## gaseous HfCl3(hmds), name: (bis(trimethylsilyl)amido)trichlorohafnium
ωB97M-V//ωB97X-D3(BJ) results
Hf 5d contribution to the orbital occupied by the extra electron at the optimized anion geometry: 63 %
Hf 6s contribution to the orbital occupied by the extra electron at the optimized anion geometry: 16 %
Cl 3p contribution to the orbital occupied by the extra electron at the optimized anion geometry: 8 %
excess-electron MO fraction outside the free atoms' occupied AO shells (optimized anion): 8 %
root-mean-square radius of the excess electron's orbital at the optimized anion geometry: 1.8 angstrom